{"formula": "InAl₃N₃As", "sg": "R3m, #160", "case": "+1.5% isotropic strain within the (0001) plane", "xc": "DFT (r2SCAN)", "wavenumber of the lowest-lying optical phonon at the Brillouin zone centre (negative if imaginary) [cm^-1]": 82.71}
{"formula": "SnGe₂C", "sg": "R3m, #160", "xc": "PET-OMAD-S (machine-learned potential)", "wavenumber of the lowest-lying optical phonon at the Brillouin zone centre (negative if imaginary) [cm^-1]": 75.38}
{"formula": "fluorite-type PtAl₂", "xc": "MACE-MPA-0 (machine-learned potential)", "wavenumber of the lowest-lying optical phonon at the Brillouin zone centre (negative if imaginary) [cm^-1]": 223.8}
{"formula": "RbMg₄P₂Bi", "sg": "R-3m, #166", "xc": "PET-MAD-S 1.6 (machine-learned potential)", "wavenumber of the lowest-lying optical phonon at the Brillouin zone centre (negative if imaginary) [cm^-1]": 54.28}